## silicon-III, biaxially strained by -2% in the (001) plane
LDA results
total energy per atom referenced to zero strain: 9.042 meV atom⁻¹
direction-averaged in-plane stress σ_ip (positive for tension): -4.232 GPa

## Bi2SbAsSe3Te3, free-standing 2D crystal, isotropic in-plane strain of -2%
PET-OMat-S (machine-learned potential) results
total energy per atom referenced to zero strain: 5.376 meV atom⁻¹
mean normal membrane stress (tension positive): -1.439 N/m

## WPb2 (P6222), biaxially strained by +1% in the (0001) plane
EAM (force field) results
total energy per atom referenced to zero strain: 2.916 meV atom⁻¹
direction-averaged in-plane stress σ_ip (positive for tension): 1.767 GPa

## WTaCN (Pm), biaxially strained by +4.5% in the (001) plane
SevenNet-0 (machine-learned potential) results
total energy per atom referenced to zero strain: 45.19 meV atom⁻¹
direction-averaged in-plane stress σ_ip (positive for tension): 11.05 GPa

## Sn2Ge5Si (P3m1), biaxially strained by -0.8% in the (0001) plane
SevenNet-l3i5 (machine-learned potential) results
total energy per atom referenced to zero strain: 0.904 meV atom⁻¹
direction-averaged in-plane stress σ_ip (positive for tension): -0.698 GPa

## Cd5ZnS3Se3 (P3m1), biaxially strained by -0.5% in the (0001) plane
PBE+D4 results
total energy per atom referenced to zero strain: 0.333 meV atom⁻¹
direction-averaged in-plane stress σ_ip (positive for tension): -0.418 GPa

## RuCo2NiSi8 (Pmmm), biaxially strained by +0.75% in the (001) plane
PET-OMat-S (machine-learned potential) results
total energy per atom referenced to zero strain: 0.885 meV atom⁻¹
direction-averaged in-plane stress σ_ip (positive for tension): 1.371 GPa

## Fe2Co3Ga (P4/mmm), biaxially strained by +3% in the (100) plane
PBEsol results
remark: doubtful
total energy per atom referenced to zero strain: 14.58 meV atom⁻¹

## Nb2WMo (Pmm2), +2% equibiaxial strain in (001), other strain components zero
PBE results
remark: doubtful
total energy per atom referenced to zero strain: 18.83 meV atom⁻¹

## Zr2MoRh3 (R-3m), biaxially strained by -1.5% in the (0001) plane
PET-OMat-S (machine-learned potential) results
total energy per atom referenced to zero strain: 7.605 meV atom⁻¹
direction-averaged in-plane stress σ_ip (positive for tension): -4.857 GPa

## MnRuAs (P-62m), biaxially strained by -3% in the (0001) plane
SevenNet-l3i5 (machine-learned potential) results
total energy per atom referenced to zero strain: 19.50 meV atom⁻¹
direction-averaged in-plane stress σ_ip (positive for tension): -7.966 GPa

## Sc3AlN4 (P21/m), -3.6% equibiaxial strain in (001), other strain components zero
PBEsol results
total energy per atom referenced to zero strain: 52.24 meV atom⁻¹
direction-averaged in-plane stress σ_ip (positive for tension): -23.56 GPa

## B7N6P (I-4m2), +2.25% biaxial strain in the (001) plane, other dimensions held
PBEsol results
total energy per atom referenced to zero strain: 14.24 meV atom⁻¹
direction-averaged in-plane stress σ_ip (positive for tension): 15.72 GPa

## RuCoNi (C2/m), ε_[010] = -1.5%, uniaxial
MACE-MPA-0 (machine-learned potential) results
total energy per atom referenced to zero strain: 2.320 meV atom⁻¹
axial stress under uniaxial loading (tensile positive): -4.217 GPa

## TaNb3C4 (Cmmm), biaxially strained by -2% in the (001) plane
MACE-MPA-0 (machine-learned potential) results
total energy per atom referenced to zero strain: 19.00 meV atom⁻¹
direction-averaged in-plane stress σ_ip (positive for tension): -13.74 GPa

## Ta2W2Mo (I4mm), +3% biaxial strain in the (001) plane
PET-OMat-S (machine-learned potential) results
total energy per atom referenced to zero strain: 35.01 meV atom⁻¹
direction-averaged in-plane stress σ_ip (positive for tension): 10.90 GPa

## GaAl2N3 (P-3m1), +1.2% biaxial strain in the (0001) plane
PBE results
total energy per atom referenced to zero strain: 4.964 meV atom⁻¹
direction-averaged in-plane stress σ_ip (positive for tension): 7.527 GPa

## Mo2S3Se, sheet, +1.2% biaxial strain in its plane
r2SCAN results
total energy per atom referenced to zero strain: 4.101 meV atom⁻¹
mean normal membrane stress (tension positive): 1.931 N/m

## BeNi (Pm-3m), -1.6% biaxial strain in the (001) plane
LAK results
remark: doubtful
total energy per atom referenced to zero strain: 1.968 meV atom⁻¹

## Na2HgO2 (I4/mmm), +2.4% biaxial strain in the (001) plane, other dimensions held
LDA results
total energy per atom referenced to zero strain: 6.086 meV atom⁻¹
direction-averaged in-plane stress σ_ip (positive for tension): 2.668 GPa

## AlBiFe2O6 (R3), ε_[0001] = -3%, uniaxial
PET-OMat-S (machine-learned potential) results
total energy per atom referenced to zero strain: 5.588 meV atom⁻¹
axial stress under uniaxial loading (tensile positive): -5.327 GPa

## W3MoO12 (I4mm), biaxially strained by +0.75% in the (100) plane
PET-OMat-S (machine-learned potential) results
total energy per atom referenced to zero strain: 2.253 meV atom⁻¹
direction-averaged in-plane stress σ_ip (positive for tension): 3.267 GPa

## Sc2InN3 (C2/m), biaxially strained by -0.8% in the (001) plane
SevenNet-0 (machine-learned potential) results
total energy per atom referenced to zero strain: 1.598 meV atom⁻¹
direction-averaged in-plane stress σ_ip (positive for tension): -2.735 GPa

## Hg2SSe (P-4m2), biaxially strained by -0.5% in the (001) plane
Stillinger-Weber (force field) results
total energy per atom referenced to zero strain: 0.287 meV atom⁻¹
direction-averaged in-plane stress σ_ip (positive for tension): -0.349 GPa

## Hf2RuNi (P4/mmm), biaxially strained by +1% in the (001) plane
PBEsol results
remark: doubtful
total energy per atom referenced to zero strain: 2.956 meV atom⁻¹

## NbW6 (Fmmm), ε_[001] = +1%, uniaxial
PET-OMat-S (machine-learned potential) results
total energy per atom referenced to zero strain: 1.502 meV atom⁻¹
axial stress under uniaxial loading (tensile positive): 2.988 GPa

## ScIn2GaO6 (R3), biaxially strained by -1.2% in the (0001) plane
PBE results
total energy per atom referenced to zero strain: 3.632 meV atom⁻¹
direction-averaged in-plane stress σ_ip (positive for tension): -4.061 GPa

## Ce2Al2GeSi (Imm2), uniaxially strained by +2% along [001], zero transverse strain
MACE-MPA-0 (machine-learned potential) results
total energy per atom referenced to zero strain: 4.383 meV atom⁻¹
axial stress under uniaxial loading (tensile positive): 3.129 GPa

## Ga2AsSb (Pmc21), +2% uniaxial strain along [100], other dimensions held
SevenNet-0+D3(BJ) (machine-learned potential) results
total energy per atom referenced to zero strain: 2.333 meV atom⁻¹
axial stress under uniaxial loading (tensile positive): 1.431 GPa

## TiMo3N4 (P-6m2), biaxially strained by +1.5% in the (0001) plane
PET-OMat-S (machine-learned potential) results
total energy per atom referenced to zero strain: 8.519 meV atom⁻¹
direction-averaged in-plane stress σ_ip (positive for tension): 8.747 GPa

## Ge5Si (Imm2), ε_[100] = -1%, uniaxial
GFN1-xTB (tight binding) results
total energy per atom referenced to zero strain: 0.759 meV atom⁻¹
axial stress under uniaxial loading (tensile positive): -1.012 GPa

## 1T-hafnium disulphide (P-3m1), biaxially strained by +1.6% in the (0001) plane
PBE+D3(BJ) results
total energy per atom referenced to zero strain: 5.460 meV atom⁻¹
direction-averaged in-plane stress σ_ip (positive for tension): 2.575 GPa